GGA-PBEsol predicts that NaCuCdTe2 (space group #115) has a volume of 27 Å³ per atom.
GGA-PBE gives TlInSSe (space group #123) (under 0.5 GPa pressure) a volume of 25 Å³ per atom.